DFT results

[r2SCAN] Ba2Pt3AgSn4 in P-4m2: lattice constant a = 4.775 Å, lattice constant c = 10.82 Å
[r2SCAN+rVV10+SOC] TiGeO4 in Pmmm, Ga substituting for Ti (site 1 of 2), 1 in 8: substitution energy = 5.8 eV
[r2SCAN+SOC] Ba2AuIn4Ge3 in C222: density of states within about 0.4 eV of the Fermi level = 0.361 states/eV per atom
[HISS] ZnNi8Co2 in C2/m, (100) face, 18.2 Å film: calculated band gap = 0.0 eV
[r2SCAN] Hg6CdBeSe8 in P-42m, neutral V_Hg (site 3 of 3), 32-atom cell, from the pure elements (remark: doubtful: it includes the strain energy of another functional's geometry): defect formation energy = 1.8 eV
[optPBE-vdW] Sc3CP in Cmcm, (110) face, 10.0 Å film (remark: doubtful: it includes the strain energy of another functional's geometry): surface energy = 1.8 J/m²
[r2SCAN] Al2Ag5 in I4/mmm: energy of formation = 0.0 eV per atom
[PBEsol] MnMg2Se3 in Imm2, (100) face, 4.2 Å film (remark: not the ground state): electron affinity = 4.0 eV
[LDA] Cu2GeSTe2 in Cm: density of states within about 0.4 eV of the Fermi level = 0.325 states/eV per atom
[HSE06] stannite CdCu2GeSe4, Pb_Ge, 1 in 8 (remark: doubtful: it includes the strain energy of another functional's geometry): substitution energy = 0.7 eV
[HSE12] Sn3AlZn4Ba2 in P-4m2, neutral Sn_Zn (site 1 of 3), 30-atom cell: density of states within about 0.4 eV of the Fermi level = 0.221 states/eV per atom
[HISS+SOC] double perovskite ScCa2SbO6, (010) face, 11.3 Å film: ionization potential = 7.7 eV